First-principles data

[HSE06+BSE] HfZrO4 [Cmmm], +1.5% biaxial strain in the (100) plane: binding energy of the lowest direct exciton = 0.434 eV, refractive index at 589 nm with excitons = 2.219
[HSE06+BSE] SrSbAsO6 [P312]: binding energy of the lowest direct exciton = 0.725 eV, energy of the lowest bright exciton = 4.535 eV, refractive index at 589 nm with excitons = 1.926
[HSE06+BSE] BaTiV2O8 [P-3m1], lattice parameters set to BaHfV2O8 values: binding energy of the lowest direct exciton = 0.816 eV, refractive index at 589 nm with excitons = 2.251
[HSE06+BSE] LaYO3 [R-3] (remark: doubtful): binding energy of the lowest direct exciton = 0.638 eV, energy of the lowest bright exciton = 5.237 eV, refractive index at 589 nm with excitons = 2.083